amorphous In-Ga oxide (In:Ga = 2:1), O atom (bonded to 3 In and 1 Ga at 2.07 to 2.27 Å), defect-free, quenched sample 2 by r2SCAN with semicore states (remark: such values missed their lab check; a learned potential made the glass) → quadrupole coupling C_Q of ¹⁷O -3.38 MHz